First-principles data

Within rev-vdW-DF2, loss of one F atom from adsorbed WF₅ to the surface, forming WF₄* and F*, on Si-terminated WSi₂(112) in the tetragonal phase (remark: further bonds break past the saddle) is found to have a d(W–F) at the transition state for the bond being cleaved of 2.63 angstrom, an abs(ν_imag) at the TS, rigid slab of 78 cm^-1, a total net Bader charge of the adsorbed species in the TS geometry of -1.55 e and a zero-point vibrational energy correction to the forward reaction barrier of -0.02 eV.